We ran PET-OMAD-S (machine-learned potential) on LaCdInGaAl4 [No. 99] (remark: doubtful: the cell and its end members may not have kept one structure) and found that its energy of mixing from LaCdGa2Al4 and LaCdIn2Al4 in the P4/mmm structure is 0.958 meV/atom.